First-principles data

With r²SCAN, we obtain for a Zn atom (bonded to 4 O; 3.99 Å from the defect) at an O vacancy holding one H (charge -1; as H on metal; the missing O was bonded to 3 In; nearest metals In at 1.9 Å, In at 2.0 Å, In at 2.4 Å, In at 2.7 Å and Zn at 4.0 Å) in amorphous In-Zn oxide (In:Zn = 5:1) (remark: not checked against measurements; a learned potential made the glass; the structure isn't a minimum in HSE06; it may ionize in a larger cell; metals trap two of the electrons, and in HSE06 such forms are almost never as stable as charge +1; without the cell's charged background, about 0.2 eV higher per unit of positive charge; with the core hole its sign may differ) an initial-state contribution to the Zn 1s binding energy shift from the average over Zn atoms in the defect-free film of 0.30 eV and a Zn 1s binding energy shift without final-state effects, relative to the same atom in the absence of the defect of 0.04 eV.
Calculations on benzotriazole adsorbed on Ir(111), with a quarter layer of O in fcc hollows (2×2) (undissociated, 0.98 molecules/nm²) with vdW-DF2 yield a shortest N(adsorbate)-Ir(surface) bond length of 2.14 Å.